First-principles data

| Formula | Case | Theory | Remark | Segregation energy from a substitutional site in bulk CuAl2 (negative if bound) (most stable site) [eV] |
|---|---|---|---|---|
| substitutional Ti on the Al site at the coincidence-site interface of Al-terminated θ-CuAl2(001) and TiN(001) | one solute atom per 0.72 nm², matched at 1:4 surface cells, rotated by 0°, TiN strained by 0.3% and 0.3% | DFT (r2SCAN) | not checked against measurements; an idealized interface, with no sites tried inside the TiN | -0.04 |
| Zn in place of Al at the Σ = 5 (310) symmetric tilt grain boundary (tilt axis [001]) in θ-CuAl2 | one solute atom per 0.91 nm² | DFT (r2SCAN) | not checked against measurements | -0.23 |